First-principles data

Q: What does r²SCAN give for Hf₅ZnSb₂ (No. 140)?
A: The incompressibility is 128 GPa.

Q: What does r²SCAN give for the (01-18) surface of Zr4CN3 (R-3m)?
A: The surface energy γ is 1.62 J/m².

Task: estimate the r²SCAN result for the (105) surface of Sr2Ti2As2OF2 (I4/mmm).
Answer: surface energy γ 0.88 J/m²

Task: estimate the r²SCAN result for LiRuO₂ (No. 12).
Answer: calculated bandgap 0.57 eV

Task: estimate the the Boltzmann equation for a metal (on r²SCAN's electron-phonon coupling, with PBEsol's spin-orbit correction) result for Ti₂Ta₃Mo₄ (No. 164).
Answer: electron mean free path λ (300 K) 3.1 nm, resistivity due to electron-phonon scattering at 300 K 32.86 uOhm cm, electrical resistivity of a square nanowire 8 nm wide at 300 K (r2SCAN, with any SOC correction) 38.7 uOhm cm, electron Drude lifetime τ_D at T = 300 K from r2SCAN, with spin–orbit correction if any 6.4 fs, resistivity anisotropy ρ_max/ρ_min (r2SCAN, with any spin-orbit correction) 1.16 and lowest principal value of ρ_e-ph at 300 K from r2SCAN with any correction for spin-orbit interaction 29.86 uOhm cm

Q: What does HSE06 give for rock-salt SrO (Fm-3m)?
A: The calculated minimum direct energy gap is 4.89 eV.
In experiments on it, the smallest direct gap is 5.79 eV (NaCl structure, 2 K, at X).

Q: What does r²SCAN+U give for copper(II) chromate (CuCrO₄) (No. 2)?
A: The Λ_50 (r2SCAN+U phonon BTE, 300 K) is 19.2 nm and the r2SCAN+U BTE 4ph share of heat-carrying phonon scattering at T = 300 K is 14.4 %.

Task: estimate the HSE06 result for beta-VTeO₄.
Answer: calculated bandgap 3.50 eV

Task: estimate the r²SCAN, with HSE06's ε∞ result for GaMoO₄ (No. 109).
Answer: ε_s 25.5

Q: What does PBEsol, with independent particles give for 1T-titanium diselenide (No. 164) (gap: HSE06, wavelength: 365, period: 100, width: 30, height: 150)?
A: The Re(ñ) of the film at 365 nm is 3.10 and the extinction coefficient k of the film at 365 nm is 1.86.

Task: estimate the r²SCAN result for stannite CuZn2InS4 (I-42m).
Answer: electronic contribution to the dielectric constant from r2SCAN 6.56

Task: estimate the Ziman's formula (on r²SCAN's electron-phonon coupling, with PBEsol's spin-orbit correction) result for YHfZr2N4 (R3m).
Answer: (1/ρ)(dρ/dT) of the phonon-limited resistivity at 300 K in r2SCAN with any SOC correction 0.431 % per K

Task: estimate the r²SCAN result for Zr₂Al₃C₄ (No. 194).
Answer: ΔH_f -0.61 eV atom⁻¹

Q: What does Boltzmann equation in the hybrid HSE06 give for Cu₂CdSiSe₃S (No. 8)?
A: The relative coherence contribution to the lattice thermal conductivity at 300 K (BTE, HSE06) is 3.28 %, the max/min LTC anisotropy at 300 K (DFT-HSE06 + BTE) is 1.16, the smallest eigenvalue of the HSE06 κ_l tensor at 300 K is 2.96 W m⁻¹ K⁻¹, the HSE06-BTE average phonon linewidth normalized by frequency at 300 K is 3.50 % and the average κ_L at 300 K (HSE06, BTE) is 3.26 W m⁻¹ K⁻¹.

Task: estimate the linear response in r²SCAN result for Y₂Mo₂C₃ (No. 12).
Answer: λ 0.18

Q: What does derived from HSE06 and from r²SCAN's bands fitted to HSE06's (with spin-orbit coupling) give for Ba5Ce4ZrO15 (C2/m)?
A: The calculated band gap with SOC is 4.12 eV.